r²SCAN gives InCu10Ca (space group Pmmm) an unscreened Drude plasma energy of 5.86 eV, a minimum unscreened ħω_p over polarizations of 5.46 eV, an energy of the lowest-lying plasmon of 9.89 eV, a −Re(ε)/Im(ε) at a wavelength of 633 nm of 1.1, a solar absorptivity of the opaque material of 25 % and a light transmittance τ_v of a 10 nm layer of 33 %.